DFT results

r2SCAN run on the Σ57 (558)[1-10] symmetric tilt grain boundary in bcc W (remark: not checked against measurements) finished: work of separation from the relaxed surface energies of the pristine crystal = 5.45 J/m^2, bulk cleavage energy on the grain boundary planes = 7.74 J/m^2